First-principles data

K2NaAgF6 (Fm-3m), on the lattice of K2NaCuF6 by WC (remark: doubtful: a missing or small moment may come from starting with too little spin, or none) → mean density of states in a window of roughly ±0.2 eV centred on EF 0.867 states/eV per atom